First-principles data

Calculations on interstitial As in C [Fd-3m] (charge +1, 2 unpaired electrons) with DFT-HSE06 (remark: from a small supercell, whose images affect the defect strongly) yield a shortest As–C interatomic distance of 1.71 Å, an As–C stretching force constant for the nearest C atom of 35.2 eV/Å², an arsenic–carbon separation for the 2nd to 3rd closest neighbouring carbon atoms of 1.75 Å, an As–C stretching force constant for the 2nd to 3rd nearest C atoms of 32.2 eV/Å², a d(As–C) for the 4th nearest C atom of 1.76 Å and a bond-stretching force constant k between As and its 4th closest C atom of 29.4 eV/Å².